[r2SCAN] Al6Pd5 (space group P-3m1): r2SCAN full-QHA average linear CTE at 300 K = 13.0 ppm/K, proportion of the positive part of the thermal expansion coefficient α at 300 K cancelled by phonons with Grüneisen parameter γ < 0, from the r2SCAN functional = 0.00 %, mean linear CTE mismatch with 21 × 10⁻⁶/K at 300 K (r2SCAN) = 8.9 ppm/K
[r2SCAN] BaIn5Ir2(010) surface (space group Immm): WF = 3.72 eV
[Boltzmann equation in r²SCAN+U] BaCu2O3 (space group Cmmm) (remark: without scattering by spins): lattice thermal conductivity anisotropy κ_max/κ_min at 300 K (r2SCAN+U, BTE) = 2.46, κ_lat along the lowest-conductivity axis (T = 300 K, BTE, r²SCAN+U) = 3.72 W/(m·K), r2SCAN+U direction-averaged lattice thermal conductivity κL at 300 K = 6.75 W/(m·K)
[PBEsol] Au4Ga7Sc3 (space group C2/m): min ω_opt(Γ) = 40 cm-1, highest Γ-point phonon frequency without LO–TO splitting = 238 cm-1, vibrational frequency of scandium moving in phase with its own copies = 154.4 cm-1
[r2SCAN] CdK2O2 (space group Pbcn): electron-phonon coupling strength calculated with r2SCAN for 0.05 added electrons per atom = 0.197, logarithmic moment ω_log of the r2SCAN Eliashberg spectral function at a doping level of 0.05 e⁻/atom = 23.8 meV, superconducting critical temperature Tc at an electron doping of 0.05 per atom (anisotropic theory, r2SCAN) = 0.0 K, r2SCAN superconducting Tc for n-type doping of 0.05 electrons/atom = 0.0 K
[r2SCAN] C2GaV5(121) surface (space group Immm): WF = 4.20 eV
[r2SCAN] brownmillerite GaO5ScSr2(100) surface (remark: perhaps lowered by a distortion): surface energy σ = 1.26 J m⁻²
[r2SCAN] C3Nb2Ti (space group P-3m1): E_form = -0.77 eV/atom
[r2SCAN] Bi6In2Sr5 (space group Pbam): principal plasma energy ratio ħω_p,mid/ħω_p,max = 0.97, α_sol (flat surface) = 62 %, luminous transmittance in daylight (200 nm film) = 0.00 %, localised surface plasmon Q factor (−ε1/ε2) for 555 nm light = 0.00, R(555 nm) = 43 %, ΔR between polarizations at 555 nm = 3 points
[r2SCAN] AgCuZnSnTe4 (space group I-4): E_form = -0.27 eV/atom
[r2SCAN] Pd8Te (space group I4/mmm): K0 = 170 GPa
[r²SCAN+U] RbFeTi3O8 (space group Cm): volume = 11.9 Å³ per atom
[r²SCANh] AsBe2Ge2P3 (space group C2): calculated direct band gap = 1.90 eV, calculated fundamental gap including spin–orbit effects = 1.48 eV, density ρ = 3.83 g cm⁻³, energy relative to competing phases = 4 meV atom⁻¹
[vdW-DF-cx] As4GeTe7 (space group P-3m1): net magnetic moment μ = 0.00 Bohr magnetons per atom
[HSE06] cubic antiperovskite AsMg3N: calculated direct band gap = 2.31 eV, calculated fundamental gap including spin–orbit effects = 2.23 eV, density ρ = 3.62 g cm⁻³, energy relative to competing phases = -50 meV atom⁻¹
[r²SCAN, without spin-orbit coupling, over all directions] Ca2P2Se6 (space group P2_1/c): average electron effective mass = 1.55 m_e
[HSE06] InLiMgO3 (space group Imm2): calculated energy gap = 4.20 eV
[r²SCAN+U+rVV10] Cl6HfV (space group P-31c) (remark: without scattering by spins): r2SCAN+U phonon thermal conductivity in the a direction at 300 K from Boltzmann transport theory = 3.06 W/(m·K), b-axis κL at 300 K from the phonon BTE with r2SCAN+U = 3.06 W/(m·K), c-axis lattice thermal conductivity at 300 K from the Boltzmann transport equation with r2SCAN+U = 0.75 W/(m·K), r2SCAN+U BTE mean phonon thermal conductivity at 300 K neglecting phonon-isotope scattering = 2.31 W/(m·K), largest eigenvalue of the κ_lat tensor (r2SCAN+U+vdW, T = 300 K) = 3.1 W/(m·K)
[r2SCAN] Y2Ni4ZnSi3 (space group P-4m2), (112) surface, no spin: surface energy σ = 1.58 J m⁻²
[r2SCAN] ScMg2Zn (space group I4/mmm): E_form = -0.19 eV/atom
[r2SCAN] AcIr2Sn2 (space group P4/nmm): density ρ = 12.43 g cm⁻³, energy relative to competing phases = -57 meV atom⁻¹, cohesive energy per atom = 5.52 eV/atom, N(EF) = 0.55 per eV per atom
[r²SCAN+rVV10, for the best-conducting or the mean polarisation] BiInSn3 (space group P2_1/m): lowest plasmon resonance energy (max-conductivity or avg. polarization) = 13.19 eV
[r²SCAN+rVV10] Sc2GeO5 (space group C2/c), (10-1) surface: surface energy σ = 1.11 J m⁻²
[the Bethe-Salpeter equation for an X-ray absorption spectrum (on r²SCAN's bands)] F6RhTl3 (space group Fm-3m): BSE-calculated cross-section σ at the first peak of the fluorine K-edge NEXAFS spectrum = 1.35 Mb